Calculated properties

[r2SCAN] ScTi₈Nb₈Sb₇O₄₈ (space group P1), (110) facet: surface energy = 0.88 J/m2
[r²SCANh] olivine-type Ca₂SiSe₄: net magnetic moment μ = 0.00 μB per atom
[HSEsol] Y7MnIn8Te16 (space group R-3m): computed band gap = 0.00 eV
[r2SCAN] Tb₂Mo₂C₃ (space group C2/m) (remark: 4f levels left out): computed band gap = 0.00 eV
[r²SCAN+rVV10] Ge₂Sb₂S₅ (space group P3̄m1): modulus of rigidity = 19 GPa, elastic modulus = 47 GPa
[r²SCAN+rVV10] Cr₄ZnGaC₂ (space group P6̄m2): volumetric mass density = 6.80 g/cm^3, E_hull (compound itself excluded from the hull) = 43 meV per atom, E_coh = 4.44 eV atom⁻¹, density of states at the Fermi energy = 0.51 per eV per atom
[r2SCAN] barium calcium tungsten oxide (space group Fm3̄m), no spin: volumetric mass density = 6.65 g/cm^3, E_coh = 6.19 eV atom⁻¹
[r²SCAN, harmonic] samarium zirconate (space group Fd3̄m): lowest Γ-point optical phonon frequency (r2SCAN, negative if imaginary) = 42 cm⁻¹, highest Γ-point phonon frequency without LO-TO splitting (r2SCAN) = 763 cm⁻¹, DFT (r2SCAN) frequency of the lowest-lying period-doubling lattice mode (imaginary taken as negative) = 43 cm⁻¹, most negative vibrational frequency with the r2SCAN meta-GGA (0 if all frequencies are real) = 0 cm⁻¹, highest lattice vibrational frequency from the r2SCAN meta-GGA = 774 cm⁻¹, mean vibrational frequency from the r²SCAN functional = 320 cm⁻¹